Computed values

At the GGA-PBE level, a (001)-oriented CoNiAl2 surface (space group Cmcm) (6.1 Å film) shows a magnetic moment of 0.00 Bohr magnetons per atom. According to r2SCAN+rVV10, the (100) surface of RhCuF8 (space group Imm2) (6.2 Å film) has a magnetic moment of 0.20 Bohr magnetons per atom. According to GGA-PBE, a (100)-oriented CrCTe surface (space group Pmn21) (5.1 Å film) has a magnetic moment of 0.69 Bohr magnetons per atom. At the GGA-PBEsol level, a (11-20)-oriented ZrCrCN surface (space group P3m1) (6.0 Å film) shows a magnetic moment of 0.04 Bohr magnetons per atom. According to DFT-LDA, an atomically thin sheet of NiIBr (space group R3m) (1 layer) has a magnetic moment of 0.67 Bohr magnetons per atom. According to GGA-PBEsol, a (110)-oriented Fe2CoPd surface (space group P4/mmm) (5.7 Å film) has a magnetic moment of 1.98 Bohr magnetons per atom. According to GGA-PBEsol, a (11-20)-oriented CoCu surface (space group R-3m) (4.9 Å film) has a magnetic moment of 0.86 Bohr magnetons per atom. At the DFT-LDA level, molysite (FeCl3) (space group R-3) (remark: not the ground state) shows a magnetic moment of 1.25 Bohr magnetons per atom.